First-principles data

WC run on CaTiCl6 [R-3] (remark: doubtful: it includes the strain energy of another functional's geometry) finished: enthalpy of formation = -1.9 eV atom⁻¹
DFT-PBEsol run on ordered HfBr₂.₅Cl₀.₅ [Amm2] finished: mean density of states in a window of roughly ±0.2 eV centred on E_F = 0.341 states/eV per atom
DFT-r2SCAN run on TiCdP₂O₈ [C2/m] finished: enthalpy of formation = -2.6 eV atom⁻¹
WC run on MnNaRbH₆ [F-43m], using the KNaMnH₆ cell parameters (remark: doubtful) finished: hole effective mass (harmonic mean over directions) = 1.591 m0
r2SCAN+D4 run on SrCsP [P4/nmm] finished: effective mass of electrons = 0.37 m0
DFT (LDA) run on ZnInCaSi₂ [I-4m2] finished: enthalpy of formation = -0.1 eV atom⁻¹
DFT (LDA) run on LaCaSrBaTe₄ [P2/m] finished: mean density of states in a window of roughly ±0.2 eV centred on E_F = 0.305 states/eV per atom
PET-MAD-S 1.6 (machine-learned potential) run on Ga₄Nb₃Ti [Pmm2], (001) biaxial strain, ε = +2% finished: average volume per atom = 17 Å³ per atom
vdW-DF3-opt1 run on C₇H₁₁NO₄ [P2₁], at a pressure of 1 GPa (remark: doubtful) finished: effective mass of electrons = 3.58 m0
DFT-PBEsol run on Co₆HfGe₆ [P6/mmm] finished: mean density of states in a window of roughly ±0.4 eV centred on E_F = 0.696 states/eV per atom
DFT-r2SCAN run on Cu₈Zr [I4/mmm], using the ZrPt₈ cell parameters finished: mean density of states in a window of roughly ±0.2 eV centred on E_F = 0.663 states/eV per atom
DFT-PBEsol run on PuK₂Cl₆ [C2/m] finished: magnetic moment per atom = 0.4 μ_B/atom
LC-ωPBE run on Cu2SiSe3 [Cc], +4.5% biaxial strain in the (100) plane, other dimensions held finished: onset energy of strong light absorption (abs. coeff. 10/μm) = 5.966 eV, spectral reflectance at 589 nm = 15.34 %, real refractive index (589 nm) = 2.288, imaginary refractive index (589 nm) = 0.000, real refractive index (193 nm) = 3.263, imaginary refractive index (193 nm) = 0.896
DFT-r2SCAN run on Cs2KVI6 [Fm-3m] finished: enthalpy of formation = -1.4 eV atom⁻¹
DFT-PBEsol run on Al₂Sn₆PN [C2/m] finished: enthalpy of formation = 0.2 eV atom⁻¹
PET-MAD-S 1.6 (machine-learned potential) run on Al₅N₂PAs₂ [R3m] finished: min. optical phonon freq. at Γ (imag. as negative) = 59.43 cm-1
DFT-PBEsol run on GaCrCo₂O₆ [R3], (0001) biaxial strain, ε = -0.8% finished: a-axis length = 4.818 Å, unit-cell parameter c = 13.28 Å, volumetric mass density = 6.263 g cm⁻³, average nearest-neighbour interatomic distance = 1.898 Å, minimum first-shell distance around Cr = 1.918 Å, d_max from Cr to its first coordination shell = 1.960 Å
MACE-MPA-0 (machine-learned potential) run on PdFeS₂ [P-6m2] finished: B_0 = 86 GPa
HSE06+BSE run on Hf₂PbSrO₆ [Pmma], Pmma-ordered, unlike-pair fraction 67% finished: spectral reflectance at 589 nm = 16.76 %, real refractive index (589 nm) = 2.387
DFT-PBEsol run on ZnPdCoCa₂ [Imm2] finished: mean density of states in a window of roughly ±0.2 eV centred on E_F = 0.678 states/eV per atom, spin polarisation in the vicinity of the Fermi level = -25.53 %, maximum spin magnetic moment on a single atom = 0.355 Bohr magnetons
SCAN run on ZnMgCaSi₂ [I-4m2], using the CaAgZnSi₂ cell parameters finished: calculated VBM–CBM gap = 0.0 eV
DFT-HSE06 run on Pd₆CuCr [P4/mmm] (remark: not the ground state) finished: mean density of states in a window of roughly ±0.2 eV centred on E_F = 0.628 states/eV per atom, spin polarisation in the vicinity of the Fermi level = 61.09 %, maximum spin magnetic moment on a single atom = 3.635 Bohr magnetons
OFR2 run on CoPd₂ZrSi₄ [Pm] (remark: doubtful: it includes the strain energy of another functional's geometry) finished: enthalpy of formation = -0.5 eV atom⁻¹
DFT-PBEsol run on Ag₂Co₂Ca₃SrN₂ [Fmmm] (remark: doubtful) finished: mean density of states in a window of roughly ±0.2 eV centred on E_F = 0.484 states/eV per atom
DFT-r2SCAN run on Sc₄ZnAs₄S [R3m], uniaxially strained by -1% along [11-20] (remark: doubtful) finished: effective mass of electrons = 3.39 m0
PET-OMat-S (machine-learned potential) run on Ca3FeRuO8 [R3m] finished: min. optical phonon freq. at Γ (imag. as negative) = -164.9 cm-1
DFT-PBEsol run on Mn₃HgSe₃Te [P3m1] (remark: not the ground state; without LO-TO splitting) finished: highest phonon wavenumber at q = 0 (without LO–TO splitting) = 210 cm-1
r2SCAN+rVV10 run on Ni₄HfS₄ [I-42m] finished: average volume per atom = 16 Å³ per atom
MACE-MPA-0 (machine-learned potential) run on Ba₄PBiSe [I4mm] finished: min. optical phonon freq. at Γ (imag. as negative) = -62.33 cm-1
DFT-HSE06 run on Y6NbSe12 [R-3], -3% biaxial strain in the (0001) plane finished: mean density of states in a window of roughly ±0.4 eV centred on E_F = 0.326 states/eV per atom
DFT-PBEsol run on HfPt6Ag [Amm2] finished: calculated VBM–CBM gap = 0.0 eV
DFT-PBEsol run on Ni₃Ba₂O₅ [Immm], using the Ba₂Cu₃O₅ cell parameters (remark: doubtful: two programs disagree under PBEsol) finished: maximum spin magnetic moment on a single atom = 0.728 Bohr magnetons